GGA-PBE run on InGaO3 (space group R-3, No. 148), neutral In monovacancy, 40-atom cell finished: mean outward relaxation of the nearest neighbours around the defect = 0.139 Å, maximum host-atom displacement = 0.196 Å
GGA-PBEsol run on ordered Cd0.5Hg0.5Se (space group P1, No. 1), neutral Se monovacancy (site 4 of 6), 24-atom cell finished: mean outward relaxation of the nearest neighbours around the defect = -0.088 Å, maximum host-atom displacement = 1.584 Å
rev-vdW-DF2 run on clausthalite (lead monoselenide), neutral Se antisite on the Pb site, 32-atom cell finished: mean outward relaxation of the nearest neighbours around the defect = -0.049 Å, maximum host-atom displacement = 0.049 Å
GGA-PBEsol run on Ga3V3N8 (space group Pm, No. 6), neutral N monovacancy (site 5 of 8), 28-atom cell finished: mean outward relaxation of the nearest neighbours around the defect = -0.128 Å, maximum host-atom displacement = 0.154 Å
GGA-PBEsol run on CGeSi14 (space group P-4m2, No. 115), neutral Si monovacancy (site 3 of 4), 32-atom cell finished: mean outward relaxation of the nearest neighbours around the defect = -0.359 Å, maximum host-atom displacement = 0.586 Å
GGA-PBE run on In2GaAlO6 (space group R3, No. 146), neutral Ga antisite on the In site (site 1 of 2), 40-atom cell finished: mean outward relaxation of the nearest neighbours around the defect = -0.111 Å, maximum host-atom displacement = 0.160 Å
GGA-PBE run on AgBiAsI (space group R3m, No. 160), neutral I antisite on the Bi site, 28-atom cell finished: mean outward relaxation of the nearest neighbours around the defect = 0.313 Å, maximum host-atom displacement = 0.865 Å
r²SCAN run on Mg2Zn2SiGeS8 (space group C2/m), neutral S vacancy (next to 1 Mg, 1 Si and 2 Zn), 28-atom cell finished: mean outward relaxation of the nearest neighbours around the defect = 0.662 Å, maximum host-atom displacement = 1.734 Å
r²SCAN run on TaWMoN3 (space group R3, No. 146), neutral Mo monovacancy, 24-atom cell finished: mean outward relaxation of the nearest neighbours around the defect = 0.065 Å, maximum host-atom displacement = 0.086 Å
DFT-LDA run on MnFeCoSi (space group F-43m, No. 216), neutral Mn antisite on the Co site, 32-atom cell finished: mean outward relaxation of the nearest neighbours around the defect = 0.004 Å, maximum host-atom displacement = 0.018 Å
GGA-PBEsol run on HfZr3N4 (space group P-1), neutral N vacancy (next to 2 Hf and 4 Zr), 32-atom cell finished: mean outward relaxation of the nearest neighbours around the defect = 0.058 Å, maximum host-atom displacement = 0.072 Å
r²SCAN+rVV10 run on TaMoSe2Te2 (space group P3m1, No. 156), neutral Se monovacancy (next to 3 Mo), 24-atom cell finished: mean outward relaxation of the nearest neighbours around the defect = -0.016 Å, maximum host-atom displacement = 0.105 Å